DFT results

With DFT-PBEsol, we obtain for Ta2CN (P-6m2) a volume per atom of 10.9 A^3/atom.

With DFT-PBEsol, we obtain for CoNi4Cu2 (C2/m) a volume per atom of 10.6 A^3/atom.